Computed values

NiSn4 (P3121)
functional: r²SCAN+rVV10
mean atomic volume: 23 Å^3/atom

Al3AsSb2 (Cm)
functional: PET-MAD-S 1.6 (machine-learned potential)
mean atomic volume: 22 Å^3/atom

Rb2SnClBr5 (I4mm)
functional: DFT-PBEsol
mean atomic volume: 33 Å^3/atom

ScMnGe (P-62m)
functional: DFT-PBEsol
mean atomic volume: 16 Å^3/atom